O8 Se1 Si3 (space group C2) was studied in MACE-MPA-0 (machine-learned potential), where its K0 equals 24 GPa.
Within DFT (r2SCAN), ordered Ca₀.₅Sr₀.₅ZrO₃ (space group P4/mmm) is found to have a calculated direct band gap of 4.222 eV.
Al6 Cu1 Ir1 (space group P6̄m2) (pressurized to 3 GPa) was studied in RPBE, where its density of states N(E) averaged over approximately EF ± 0.2 eV equals 0.328 states/eV per atom.
Within DFT-PBEsol, Al1 In1 O3 (space group Cm) ((010)-plane biaxial strain: +1.6%) (remark: doubtful) is found to have a reciprocal of the direction-averaged inverse hole effective mass of 3.123 m0.
Within DFT-PBEsol, FeGeSi (space group Ima2) is found to have a net spin moment of 0.4 μ_B/atom.
Na3 O8 P2 V1 (space group C2/c) was studied in PBE+U, where its calculated lowest unoccupied minus highest occupied band energy on the Brillouin-zone sampling grid (can exceed the band gap, 0 if smaller than 0.1 eV) equals 2.04 eV.
Within DFT-PBEsol, Mg1 O2 Sn1 (space group P2₁/m) is found to have a shortest bond length from Sn to its first coordination sphere of 2.137 Å and a d_max from Sn to its first coordination shell of 2.263 Å.
Sn2GeSi (space group R3m) (+2.4% biaxial strain in the (0001) plane) was studied in PBE0, where its calculated band gap equals 0.7 eV.